With DFT-PBE, we obtain for Cu2ICl (P-4m2) (remark: doubtful: the cell and its end members may not have kept one structure) an enthalpy of mixing ΔH_mix from the F-43m end members CuI and CuCl of 23.79 meV/atom.